Calculated properties

According to r²SCAN+U, Ag5CoF8 (I-4) has a calculated smallest valence-to-conduction band separation at the same k-point of 0.65 eV.